Computed values

| Compound | Symmetry | Case | Functional | Remark | Result |
|---|---|---|---|---|---|
| monoclinic hafnium(IV) oxide | - | Cu substitutional on Hf | G0W0 from r2SCAN + r2SCAN relaxation energies | less sure for a partly filled d or f shell; a charge may not be stable; the carriers may be the host's own; the host's gap may be too narrow; not converged with the cell's size; not checked against measurements | transition level above valence band (+3/+2) 0.06 eV |
| hexagonal germanium(IV) oxide | - | Si at an interstitial site | HSE06 hybrid DFT | a lower state may be missing; the host's gap may be too narrow; the guest may have taken a host atom's site; this method missed its lab check | transition level above valence band (+4/+2) 1.69 eV; transition level below conduction band (+4/+2) 4.16 eV |
| in-plane P_S + V_S pair in a suspended 2H-WS2 monolayer | - | - | r2SCAN+rVV10 + spin-orbit coupling | such values missed their lab check | transition level above valence band (0/-1) 0.46 eV; transition level below conduction band (0/-1) 1.25 eV; transition level relative to the vacuum level (0/-1) -5.26 eV |
| corundum (aluminum(III) oxide) | - | Ar at an interstitial site | HSE06 hybrid DFT | the carriers may be the host's own; a lower state may be missing; the guest may have taken a host atom's site; the host's gap may be too narrow; this method missed its lab check | transition level above valence band (+3/+2) 1.45 eV; transition level below conduction band (+3/+2) 6.66 eV; transition level above valence band (+2/0) 2.56 eV; transition level below conduction band (+2/0) 5.55 eV |
| Co_ad on free-standing ML 2H-WSe2 | - | - | r2SCAN+rVV10 | such values missed their lab check | transition level above valence band (+1/0) 0.75 eV; transition level below conduction band (+1/0) 0.95 eV; transition level relative to the vacuum level (+1/0) -4.60 eV; transition level above valence band (0/-1) 1.67 eV; transition level below conduction band (0/-1) 0.04 eV; transition level relative to the vacuum level (0/-1) -3.68 eV |
| IGZO (ZnInGaO4) | R3m | Sr substitutional on In | DD-RSH-CAM | a lower state may be missing; the host's gap may be too wide; this method missed its lab check | transition level above valence band (0/-1) 1.67 eV; transition level below conduction band (0/-1) 2.80 eV |
| GeSi3 | P-4m2 | Sr substitutional on Si, an ordered alloy, on the 2g site with 2 Si + 2 Ge neighbours at a mean 2.38 Å | HSE06 hybrid DFT | this method missed its lab check | transition level above valence band (+1/0) 0.25 eV; transition level below conduction band (+1/0) 0.67 eV |
| sinoite (disilicon dinitride oxide) | - | Ni at an interstitial site | G0W0 from r2SCAN + r2SCAN relaxation energies | a lower state may be missing; less sure for a partly filled d or f shell; a charge may not be stable; the host's gap may be too narrow; not converged with the cell's size; not checked against measurements | transition level above valence band (0/-1) 5.61 eV; transition level above valence band (-1/-2) 5.81 eV |